Simulation summary

[PBEsol on r²SCAN geometries] extra Zn atom in borosilicate glass with four B to 15 Si, mean over cells' lowest sites (remark: not checked against measurements; the glass is a bond-switching model): (2+/0) defect level above the top of the valence band = 1.96 eV
[DD-RSH-CAM] ZrO2 [P42/nmc], interstitial B (remark: a lower state may be missing; this method missed its lab check): (3+/-) defect level above the top of the valence band = 5.58 eV, (3+/-) defect level below the bottom of the conduction band = 1.09 eV
[r²SCAN+rVV10 with HSE06 band edges] 2H-MoS2 [P63/mmc], P on Mo's site (remark: this method missed its lab check): (0/-) defect level above the top of the valence band = 0.42 eV, (0/-) defect level below the bottom of the conduction band = 1.06 eV
[DD-r²SCAN] wurtzite GaN [P63mc], Rh on Ga's site, in its lowest form at each charge (remark: not checked against measurements): (0/-) defect level above the top of the valence band = 2.20 eV, shift per unit pressure of the (0/-1) defect level measured from the valence band edge, E_T − E_V = 15 meV/GPa, pressure coefficient of E_C − ε(0/-1) = 23 meV/GPa
[G₀W₀@r²SCAN + r²SCAN relaxation energies] wurtzite BeO, Sb at the Be position (Sb(Be)) (remark: not converged with the cell's size; an unsure finite-size correction; a charge may not be stable; the host's gap may be too narrow; not checked against measurements): (3-/4-) defect level above the top of the valence band = 9.99 eV, (4-/5-) defect level above the top of the valence band = 10.04 eV
[HSE06 (relaxed in HSE06)] O at an interstitial site in low-density amorphous InGaZnO4, ρ = 5.53 g cm⁻³, at a site where it rests at charge 0 as a peroxide ion, with O bonded to Ga at 1.91 Å, Zn at 2.02 Å, and O bonded to Zn at 1.90 Å, In at 2.20 Å (remark: a learned potential made the glass; not checked against measurements, and a related check on crystals missed; one site in one model): (0/2-) defect level above the top of the valence band = 1.42 eV
[HSE] O substituting for Cl in free-standing monolayer BiOCl (remark: the same atoms are lower as another defect; such values missed their lab check): (2+/+) defect level above the top of the valence band = 0.70 eV, (2+/+) defect level below the bottom of the conduction band = 3.07 eV, ε(+2/+1) vs. vacuum = -7.48 eV, (+/0) defect level above the top of the valence band = 0.90 eV, (+/0) defect level below the bottom of the conduction band = 2.87 eV, ε(+1/0) vs. vacuum = -7.28 eV
[HSE] a vacancy of P beside a vacancy of P across the layer in free-standing monolayer phosphorene (remark: such values missed their lab check): (0/-) defect level above the top of the valence band = 1.77 eV, (0/-) defect level below the bottom of the conduction band = -0.17 eV, ε(0/-1) vs. vacuum = -3.69 eV
[HSE] bixbyite In2O3 [Ia-3], interstitial P (remark: a lower state may be missing; may be too deep; an unsure finite-size correction; a charge may not be stable; the host's gap may be too narrow; a less sure level; this method missed its lab check): (5+/4+) defect level above the top of the valence band = 1.96 eV, (5+/4+) defect level below the bottom of the conduction band = 0.64 eV
[HSE] Pt_Se in free-standing monolayer 2H-WSe2 (remark: a charge is only barely stable; such values missed their lab check): (0/-) defect level above the top of the valence band = 2.01 eV, (0/-) defect level below the bottom of the conduction band = 0.06 eV, ε(0/-1) vs. vacuum = -3.46 eV
[HSE] CaF2 [Fm-3m], Li on Ca's site (remark: the carriers may be the host's own; a charge may not be stable; the host's gap may be too narrow; not checked against measurements): (+/0) defect level above the top of the valence band = 0.65 eV, (+/0) defect level below the bottom of the conduction band = 8.80 eV
[HSE] free-standing hexagonal BN monolayer with one N atom replaced by CO (remark: such values missed their lab check): (+/0) defect level above the top of the valence band = 0.16 eV, ε(+1/0) vs. vacuum = -6.41 eV, (0/-) defect level above the top of the valence band = 3.23 eV, ε(0/-1) vs. vacuum = -3.34 eV